Computed values

r²SCAN with spin-orbit coupling predicts that Ca4MgCdSb4 in Cm, monoclinic has a spin splitting at the valence edge in r2SCAN of 13 meV, a Rashba coefficient of the valence edge in r2SCAN of 0.44 eV Å, a share of the valence edge's spins on one axis in r2SCAN of 88 %, an overall share of the valence edge's spins on one axis in r2SCAN of 81 % and a spin splitting at the conduction edge in r2SCAN of 0.000 meV.
r²SCAN with spin-orbit coupling predicts that Cs2HgSn in Cmcm, orthorhombic has a spin splitting at the valence edge in r2SCAN of 0.000 meV, a Rashba coefficient of the valence edge in r2SCAN of 0.00 eV Å, a spin splitting at the conduction edge in r2SCAN of 0.000 meV, a Rashba coefficient of the conduction edge in r2SCAN of 0.00 eV Å and a valley splitting of the valence edge in r2SCAN of 0.000 meV.